{"compound": "HfO₄W", "space_group": "#129", "method": "r2SCAN meta-GGA", "crystal density [g/cc]": 11.48, "average nearest-neighbor distance ⟨dNN⟩ [Å]": 2.148, "unit cell dimension a [Å]": 3.548, "lattice parameter c [Å]": 9.793, "average of the 4 shortest interatomic distances from the W site [Å]": 2.135}
{"compound": "Hf₂Se₁₀V₂W", "space_group": "#164", "method": "r2SCAN+rVV10", "cell volume per atom [A^3/atom]": 22.4}
{"compound": "AlSTe", "space_group": "#14", "system": "lattice parameters set to InTeS values", "method": "revTPSS", "density of states within about 0.4 eV of the Fermi energy [states/eV per atom]": 0.177}
{"compound": "CuNiO₂", "space_group": "#12", "system": "moments aligned ↑↑↓", "method": "HSE06 hybrid DFT", "remark": "doubtful", "magnetic energy difference E − E(FM start) [meV per Ni atom]": 53.95}
{"compound": "C6H16Al2Cl4N2", "space_group": "P-1", "method": "rVV10", "calculated band gap [eV]": 5.23}
{"compound": "C₁₀H₁₀I₂CdN₆O₂", "space_group": "#2", "method": "r2SCAN+D3(BJ)", "remark": "doubtful", "electron effective mass [m0]": 4.80}
{"compound": "PbSe₂Sn₂Te", "space_group": "#156", "method": "r2SCAN meta-GGA", "remark": "doubtful: the cell may not be fully relaxed", "lattice parameter c [Å]": 10.72, "average nearest-neighbor distance ⟨dNN⟩ [Å]": 3.055}
{"compound": "MgVO3", "space_group": "Cmcm", "method": "rSCAN", "power reflection coefficient at 589 nm [%]": 14.47, "n at 589 nm": 2.173, "imaginary refractive index (589 nm)": 0.306, "n at 193 nm": 2.014, "imaginary refractive index (193 nm)": 0.892}
{"compound": "Cd2AsCl", "space_group": "R3m", "method": "PET-OMAD-S (machine-learned potential)", "remark": "without LO-TO splitting", "top zone-centre optical mode [cm-1]": 222}
{"compound": "Ni10HgAu", "space_group": "C2/m", "system": "+2.25% shear strain between [010] and [100]", "method": "HSE12s", "calculated band gap [eV]": 0.00}
{"compound": "PbBi2Ta2O9", "space_group": "I4/mmm", "method": "MN15-L", "onset of the high-absorption region (α ≥ 10/μm) [eV]": 4.248, "power reflection coefficient at 589 nm [%]": 18.13, "n at 589 nm": 2.483, "imaginary refractive index (589 nm)": 0.000, "n at 193 nm": 2.509, "imaginary refractive index (193 nm)": 1.829}
{"compound": "Ca2TaO4", "space_group": "I4/mmm", "method": "r2SCAN meta-GGA", "formation energy from the elements [eV atom⁻¹]": -3.02}
{"compound": "Fe₃Hf₄Pt", "space_group": "#123", "method": "DFT (PBEsol)", "remark": "without LO-TO splitting", "top zone-centre optical mode [cm-1]": 235}
{"compound": "BaSr3O4", "space_group": "Pm-3m", "method": "AM05+U", "electron effective mass [m0]": 0.51}
{"compound": "ordered Hf₀.₅Ti₀.₅O₂", "space_group": "#119", "method": "PBEsol+U", "calculated Eg^dir [eV]": 2.895}
{"compound": "Mo₂ReS₄Se₂", "space_group": "#8", "method": "DFT-LDA", "remark": "doubtful: the average over energy may be far from the value at the Fermi level itself, and can even change the other way", "density of states within about 0.2 eV of the Fermi energy [states/eV per atom]": 0.571}